Simulation summary

HSE06 predicts that tetragonal CrHfN<sub>2</sub> (I4<sub>1</sub>/amd, #141) has a net spin moment of 0.71 μ_B/atom.
LDA gives trigonal ordered Al<sub>0.5</sub>Ga<sub>0.5</sub>N (P3m1, #156) ((2,2) superlattice) an electron effective mass of 0.25 m₀.
r²SCAN+rVV10 predicts that tetragonal NiZnGa (P4<sub>2</sub>/mmc, #131) has an optical reflectivity at a wavelength of 589 nm of 39.44 %, a refractive index n (λ = 589 nm) of 1.845, an optical extinction coefficient at a wavelength of 589 nm of 2.023, a refractive index n (λ = 193 nm) of 1.098 and an optical extinction coefficient at a wavelength of 193 nm of 2.116.
BEEF-vdW gives orthorhombic Co<sub>2</sub>AlGaGe<sub>2</sub> (Pmc2<sub>1</sub>, #26) ((1,1) superlattice) an atomic volume of 14.9 Å³/atom.
LDA gives a 2D slab of Pb<sub>2</sub>Bi<sub>2</sub>S<sub>5</sub> (2L, θ = 180°, S aligned over a deeper S atom) an EA of 5.51 eV.
vdW-DF-C09 gives tetragonal Cu<sub>3</sub>In (I4/mmm, #139) (remark: doubtful: it relaxed to a cell whose proportions differ from the given one's by over 8%) an average DOS within approximately ±0.4 eV of the Fermi level of 0.266 states/eV per atom.
HSE06 gives trigonal VW<sub>2</sub>Si<sub>3</sub>C<sub>6</sub> (P3m1, #156) (remark: doubtful: it includes the strain energy of another functional's geometry) a formation energy per atom of 0.21 eV/atom.
PBEsol predicts that ScIr3B2 (P6/mmm) has a lattice constant a of 5.378 Å, a c-axis length of 3.062 Å, a volumetric mass density of 13.93 g/cm^3, a mean nearest-neighbour distance of 2.327 Å and an average distance from Ir to its 4 nearest neighbors of 2.180 Å.
PBEsol predicts that trigonal MgCo<sub>2</sub>Zn<sub>3</sub>SnSi (P3m1, #156) ((1,1) superlattice) has an average DOS within approximately ±0.4 eV of the Fermi level of 0.418 states/eV per atom.
PBEsol predicts that tetragonal Nb<sub>2</sub>WAl (P4/mmm, #123) has a formation energy per atom of -0.11 eV/atom.
HSE06 gives monoclinic Cu<sub>2</sub>AlGaTe<sub>4</sub> (Pc, #7) ((2,2) superlattice) a directionally averaged hole effective mass (harmonic mean) of 0.262 m₀.
LDA gives cubic NbAlCo<sub>4</sub> (F-43m, #216) ((1,1) superlattice) (remark: doubtful: it includes the strain energy of another functional's geometry) a formation energy per atom of -0.32 eV/atom.
LDA predicts that triclinic LiCuSiS<sub>3</sub> (P1, #1) ((1,1) superlattice) (remark: doubtful) has a directionally averaged hole effective mass (harmonic mean) of 0.703 m₀.
r²SCAN+SOC gives Nb2Mo2C3 (R3m) (4 + 4 superlattice) (remark: doubtful: it includes the strain energy of another functional's geometry) a formation energy per atom of -0.36 eV/atom.
LDA gives Fe3Co2Ir2Cu (P4mm) (1 + 1 superlattice) an average DOS within approximately ±0.4 eV of the Fermi level of 1.014 states/eV per atom, a spin polarization around the Fermi energy of -8.66 % and a largest local spin magnetic moment μ<sub>spin</sub> of 2.725 Bohr magnetons.
HSE06+D3 gives trigonal GeGaBiSe (P3m1, #156) a computed band gap of 0.60 eV.